Formula, Space group, System, Functional, Remark, Result
La2RuAlO6, "P4/mmm, tetragonal", at 16 GPa, DFT-r2SCAN, -, density of states within about 0.2 eV of the Fermi level 0.241 states/eV per atom
LaAgGa3, I-4m2, -, DFT-PBEsol, -, density of states within about 0.2 eV of the Fermi level 0.259 states/eV per atom
TiNbN2, "P-6m2, hexagonal", at 4 GPa, r2SCAN+rVV10, -, density of states within about 0.2 eV of the Fermi level 0.448 states/eV per atom; mean Fermi velocity 3.701 10⁵ m/s
Li4NbO4, "I4/m, tetragonal", at 12 GPa, DFT-PBEsol, -, density of states within about 0.2 eV of the Fermi level 0.027 states/eV per atom
HfZrMo2N4, Pmm2, -, LAK, -, density of states within about 0.2 eV of the Fermi level 0.496 states/eV per atom
SnMoSe4, "P2/m, monoclinic", -, rev-vdW-DF2, -, density of states within about 0.2 eV of the Fermi level 0.551 states/eV per atom
AgCu2Al3, "P2/m, monoclinic", "+0.75% shear, axes [100] and [010]", DFT-PBEsol, -, density of states within about 0.2 eV of the Fermi level 0.314 states/eV per atom; energy relative to the unstrained cell 0.079 meV/atom
TaMoS2Se2, -, freestanding sheet, MS2, -, density of states within about 0.2 eV of the Fermi level 0.464 states/eV per atom
Si3C, R3m, at 10 GPa, DFT-r2SCAN, -, density of states within about 0.2 eV of the Fermi level 0.202 states/eV per atom; mean Fermi velocity 8.853 10⁵ m/s
Ga4S3Te3, "C2/m, monoclinic", keeping the Sb4S3Te3 lattice, DFT-PBE, -, density of states within about 0.2 eV of the Fermi level 0.392 states/eV per atom
NbReS4, "P-6m2, hexagonal", at 6 GPa, rev-vdW-DF2, -, density of states within about 0.2 eV of the Fermi level 0.758 states/eV per atom
SnGe, "P63mc, hexagonal", -, LDA+SOC, doubtful, density of states within about 0.2 eV of the Fermi level 0.041 states/eV per atom
TiTaAl2, "I4/mmm, tetragonal", -, DFT-PBE, -, "density of states within about 0.2 eV of the Fermi level 0.616 states/eV per atom; mean Fermi velocity 4.310 10⁵ m/s; Drude plasma energy (mean over directions) 4.874 eV; Drude plasma energy (in the basal plane) 4.824 eV; Drude plasma energy (along c) 4.971 eV; resistivity times mean free path, ρλ (mean over directions) 10.70 10⁻¹⁶ Ω m²"
SnSiGe2, "P3m1, trigonal", "(0001) biaxial strain, ε = +1%", DFT (LDA), -, "density of states within about 0.2 eV of the Fermi level 0.057 states/eV per atom; energy relative to the unstrained cell 2.262 meV/atom; mean in-plane stress, positive in tension 1.543 GPa"
TaWSe4, "P-6m2, hexagonal", -, r2SCAN+rVV10, -, density of states within about 0.2 eV of the Fermi level 0.408 states/eV per atom
ZrTi3Si4, "Pmmm, orthorhombic", -, DFT (LDA), -, density of states within about 0.2 eV of the Fermi level 0.556 states/eV per atom
BaPbSn2Se6, "P4/mmm, tetragonal", -, LAK, -, density of states within about 0.2 eV of the Fermi level 0.339 states/eV per atom
AgTlSe2, I41/amd, -, DFT-PBEsol, -, density of states within about 0.2 eV of the Fermi level 0.557 states/eV per atom; energy relative to the P3m1 structure -24.27 meV/atom
Mn3ZnTe4, P-43m, -, DFT (LDA), -, density of states within about 0.2 eV of the Fermi level 0.896 states/eV per atom; spin polarisation near the Fermi level -60.05 %; largest spin moment on one atom 4.007 μB
α-magnesium, -, "(0001) biaxial strain, ε = +2%", DFT-PBEsol, -, "density of states within about 0.2 eV of the Fermi level 0.419 states/eV per atom; mean Fermi velocity 10.04 10⁵ m/s; energy relative to the unstrained cell 4.126 meV/atom; mean in-plane stress, positive in tension 1.527 GPa"
beryllium (Be), "P63/mmc, hexagonal", -, RPBE, -, density of states within about 0.2 eV of the Fermi level 0.055 states/eV per atom
Ba2TiVS6, "P-3m1, trigonal", -, DFT (LDA), doubtful, density of states within about 0.2 eV of the Fermi level 0.326 states/eV per atom
NbSb2, C2/m, +0.8% biaxial strain in the (010) plane, DFT-PBEsol, doubtful, density of states within about 0.2 eV of the Fermi level 0.166 states/eV per atom
MoAg, "Cmmm, orthorhombic", uniaxially strained by +1.5% along [100], DFT-PBEsol, -, density of states within about 0.2 eV of the Fermi level 0.685 states/eV per atom; mean Fermi velocity 5.637 10⁵ m/s
Nb4CP3, "Pmmm, orthorhombic", -, WC, -, density of states within about 0.2 eV of the Fermi level 0.574 states/eV per atom
scandium bismuthide (ScBi), "Fm-3m, cubic", at 16 GPa, DFT-PBEsol, -, density of states within about 0.2 eV of the Fermi level 0.188 states/eV per atom; mean Fermi velocity 7.474 10⁵ m/s
BaBi2, "Cmcm, orthorhombic", -, DFT (LDA), -, density of states within about 0.2 eV of the Fermi level 0.370 states/eV per atom
Ta6GeSi, "Pm-3, cubic", "(110) biaxial strain, ε = -0.5%", DFT-PBEsol, -, "density of states within about 0.2 eV of the Fermi level 1.034 states/eV per atom; energy relative to the unstrained cell 0.947 meV/atom; mean in-plane stress, positive in tension -1.649 GPa"
Lu2AsBi, "R-3m, rhombohedral", keeping the Lu2PBi lattice, DFT (LDA), -, density of states within about 0.2 eV of the Fermi level 0.229 states/eV per atom; mean Fermi velocity 6.764 10⁵ m/s
Au2PCl, "R3m, rhombohedral", -, PBEsol+D4, -, density of states within about 0.2 eV of the Fermi level 0.294 states/eV per atom; mean Fermi velocity 5.676 10⁵ m/s
cobalt(II) selenide (CoSe), "P63/mmc, hexagonal", at 3 GPa, DFT-PBEsol, -, density of states within about 0.2 eV of the Fermi level 0.902 states/eV per atom; mean Fermi velocity 3.604 10⁵ m/s
TaNb2S6, -, "sheet, on the lattice of TaNb2Se6", DFT-PBEsol, -, density of states within about 0.2 eV of the Fermi level 0.565 states/eV per atom